We ran r²SCAN on GaHfZn$_2$Zr (Amm2, no. 38) and found that its R at λ = 450 nm is 49 %, its R at λ = 550 nm is 49 %, its R at λ = 633 nm is 51 % and its R at λ = 650 nm is 51 %.

We ran r²SCAN on AsAu (P4$_2$/mmc, no. 131) and found that its R at λ = 450 nm is 41 %, its R at λ = 550 nm is 48 %, its R at λ = 633 nm is 49 % and its R at λ = 650 nm is 49 %.

When B$_2$Cr$_3$W (Fmm2, no. 42) is calculated with r²SCAN, the R at λ = 450 nm is 54 %, the R at λ = 550 nm is 57 %, the R at λ = 633 nm is 58 % and the R at λ = 650 nm is 58 %.

We ran r²SCAN on Sc4HfAl5 (P4/mmm) and found that its R at λ = 450 nm is 48 %, its R at λ = 550 nm is 50 %, its R at λ = 633 nm is 53 % and its R at λ = 650 nm is 53 %.

We ran r²SCAN on Sr3LaSi8 (P-4m2) and found that its R at λ = 450 nm is 42 %, its R at λ = 550 nm is 46 %, its R at λ = 633 nm is 51 % and its R at λ = 650 nm is 52 %.

When monoclinic Mg$_4$Zn$_7$ is calculated with r²SCAN, the R at λ = 450 nm is 80 %, the R at λ = 550 nm is 79 %, the R at λ = 633 nm is 78 % and the R at λ = 650 nm is 78 %.

When Al$_3$RhY$_2$ (R$\bar{3}$m, no. 166) is calculated with r²SCAN, the R at λ = 450 nm is 48 %, the R at λ = 550 nm is 52 %, the R at λ = 633 nm is 62 % and the R at λ = 650 nm is 63 %.

When SbSc$_5$ (Cmmm, no. 65) is calculated with r²SCAN, the R at λ = 450 nm is 40 %, the R at λ = 550 nm is 43 %, the R at λ = 633 nm is 47 % and the R at λ = 650 nm is 48 %.

When AsNb$_3$Se$_3$ (P6$_3$/m, no. 176) is calculated with r²SCAN, the R at λ = 450 nm is 39 %, the R at λ = 550 nm is 40 %, the R at λ = 633 nm is 43 % and the R at λ = 650 nm is 45 %.

We ran r²SCAN on Ca$_2$GaIr$_4$P$_3$ (P$\bar{4}$m2, no. 115) and found that its R at λ = 450 nm is 44 %, its R at λ = 550 nm is 50 %, its R at λ = 633 nm is 54 % and its R at λ = 650 nm is 55 %.

We ran r²SCAN on In$_2$IrZr$_6$ (P$\bar{6}$2m, no. 189) and found that its R at λ = 450 nm is 50 %, its R at λ = 550 nm is 49 %, its R at λ = 633 nm is 52 % and its R at λ = 650 nm is 52 %.

When Sc4Pd3Ge (R-3m) is calculated with r²SCAN, the R at λ = 450 nm is 33 %, the R at λ = 550 nm is 36 %, the R at λ = 633 nm is 46 % and the R at λ = 650 nm is 48 %.